Calculated properties

compound	space group	system	method	remark	density of states within about 0.4 eV of the Fermi level [states/eV per atom]
tetragonal Mg2Ir5GaB2	P4/mbm	gold on the iridium site (AuIr) (4-fold site), 1-in-20 replacement	r²SCAN	doubtful	0.233
hexagonal ScNi6Si6	P6/mmm	platinum on the nickel site (PtNi), 5.56% Pt doping	HSE	doubtful: the cells may differ in a second way, such as a distortion that only some of them made, so their differences needn't come from the stated change	0.321
orthorhombic YCo2Ge2	Cmme	-	r2SCAN+rVV10	-	0.686
MgTi2O4	Fd-3m	-	v2-sregTM	-	0.597
monoclinic Ba2AgIn2	C2/m	-	HISS	-	0.446
monoclinic CuGe2As3	Cm	selenium on the arsenic site (SeAs) (next to 2 Cu and 2 Ge), 1-in-15 replacement	GGA-PBEsol	-	0.193
WAl5	P6322	Lu substituting for W, 1 in 8	r²SCAN	-	0.236
tetragonal Ta2Nb2Mn	I4/mmm	titanium on the tantalum site (TiTa), 1-in-10 replacement	mBEEF	-	0.880
Pt2B	P63/mmc	Sb substituting for Pt, 1 in 16	r2SCAN+SOC	-	0.360
tetragonal Sc4PtIn3	P4/mmm	neutral scandium vacancy defect (VSc) (12-fold site), periodic cell with 32 atoms	HSEsol	-	0.523
Ru2CoAl3	Fmmm	Pt substituting for Al (next to 2 Co and 6 Ru), 1 in 12	r²SCAN	-	0.527
RuCuAl6	P2/m	neutral Cu-on-Ru antisite, 32-atom cell	GGA-PBEsol	-	0.405
NbMnNiGa	F-43m	-	r2SCAN-L	-	0.830
rhombohedral Hf4Zr2TiN7	R3m	oxygen on the nitrogen site (ON) (site 4 of 7), 14.3% O doping	LDA (VWN)	-	0.351
TaWS3Te	-	Bi substituting for Te in a sheet, 1 in 6	r2SCAN+D3(BJ)	-	0.435
Na2NbF6	P42/mnm	-	HSE	-	0.315